Simulation summary

crystal	space group	system	functional	remark	result
Al2O3	-	lattice Al atom given an initial recoil energy, corundum structure, bonded to 6 O, 190-atom cell at 0 K, kicked about 3° off [0001], 46° from pointing at a bonded neighbour, on a line that passes 0.1 Å from the Al atom 2.6 Å ahead	r²SCAN molecular dynamics	-	max. KE of any other atom (E_PKA = 39.1 eV) 25.2 eV
monoclinic HfO2(-111) hydroxylated to 2.3 terminal OH/nm² and 2.3 bridging OH/nm²	-	reaction O-H* + AsCl3 → O-AsCl2* + HCl (first ligand exchange), 1.31 nm² cell	RPBE//r²SCAN+rVV10	not checked against measurements; the reference surface relaxed to a lower form; the surface rearranged as it relaxed	reaction energy after byproduct desorption, relative to the separated reactants 0.07 eV; reaction energy at the best site found, after byproduct desorption and relative to the separated reactants 0.13 eV; E(adsorbed products before desorption) − E(separated reactants) 0.06 eV; energy cost of releasing the product molecule from the surface into the gas phase 0.01 eV
ferroelectric Pca2_1 Hf0.5Zr0.5O2(001) film sandwiched between Hf-terminated HfN(111) electrodes under short-circuit conditions	-	8 cation planes thick, ordered alloy, rock-salt HfN strained to fit the film, abrupt single-domain model, polarization counted from cubic fluorite	LDA on r²SCAN+rVV10 geometries	not checked against measurements; the electrode is strained by up to 5.3%; the film became distorted at an interface	out-of-plane electric field in the film (negative when opposite to the polarization) -2.6 MV/cm
ordered Hf0.5Zr0.5O2	Pc	tungsten–nitrogen complex (W_Hf–N_O), polar orthorhombic phase, Hf and Zr in alternate (001) planes, charge -1, spin 1, on the O site with 2 Hf and 2 Zr at a mean 2.19 Å, about C1 symmetry, nucleus: Hf with 7 O at 2.05 to 2.27 Å, 3.53 Å from the atom with the most spin	r²SCAN on HSE06 geometries	hardly checked against measurements for such a metal; the isotropic part lacks core polarization	¹⁷⁷Hf Fermi contact hyperfine interaction 4.40 MHz; ¹⁷⁷Hf dipolar HFC A_dip (A∥ = A_iso + 2A_dip) 0.28 MHz
β-Si3N4	-	mercury incorporated on the silicon sublattice (Hg_Si), charge -1, spin 1/2, about Cs symmetry, nucleus: N with 2 Si at 1.65 to 1.66 Å and 1 Hg at 2.07 Å, 3.39 Å from the atom with the most spin, mean of 2 alike	DD-PBE0 on HSE06 geometries	-	¹⁴N Fermi contact hyperfine constant 2.50 MHz; ¹⁴N dipolar HFCC A_dip (A∥ = A_iso + 2A_dip) 3.18 MHz; ¹⁴N quadrupole coupling constant e²qQ/h -1.75 MHz; Voronoi spin population of the atom 0.054 electrons
hydroxylated α-cristobalite SiO2(101) (single silanols, 4.9 OH/nm²)	-	reaction Ge-O-H* + SiCl4 → Ge-O-SiCl3* + HCl (next cycle's ligand exchange; following O-H* + GeCl4 → O-GeCl3* + HCl and then O-GeCl3* + H2O → O-GeCl2(OH)* + HCl and then O-GeCl2(OH)* + H2O → O-GeCl(OH)2* + HCl and then O-GeCl(OH)2* + H2O → O-Ge(OH)3* + HCl; the grafted Ge is bonded to one O of the surface), 1.63 nm² cell	r²SCAN+rVV10	-	zero-point energy correction to the activation barrier from the adsorbed state -0.04 eV; ΔZPE (separated reactants → transition state) -0.03 eV; zero-point vibrational energy (ZPVE) correction to the adsorption energy prior to reaction 0.01 eV; vibrational zero-point energy of the separated products relative to the separated reactants -0.12 eV
GeO2 on Ge(001)	-	Ge atom (bonded to 1 O at 1.79 Å and 3 Ge at 2.47 to 2.51 Å; 1.5 Å from the defect's centre; 0.9 Å into the amorphous GeO2 from the interface) at an O vacancy (charge 0; 1.5 Å into the amorphous GeO2 from the interface) in a stack	r²SCAN ΔSCF on HSE06 geometries	atoms' shifts narrowly missed their lab check; one small model of the interface; includes this model's interface dipole	Ge 2p CLS vs. the average BE inside defect-free Ge 0.76 eV
Ge	Fd-3m	As on Ge's site at the 90° Shockley partial, Burgers vector 1/6⟨112⟩, line along ⟨110⟩, glide plane (111), core structure: glide set, with the single-period reconstruction, one defect per 16.1 Å of line	HSE06 on r²SCAN geometries	the same calculation in r2SCAN missed its lab check in Si; an electronic state is unsure	dislocation binding energy with the Fermi level at the middle of the band gap, positive if attractive, defect charge +1 in the bulk and -1 at the dislocation core 0.46 eV; defect–dislocation binding energy for q = +1, positive for attraction 0.24 eV